{"formula": "GeNiScSi", "sg": "Cmcm", "xc": "r²SCAN", "average volume per atom [Å^3/atom]": 15.5}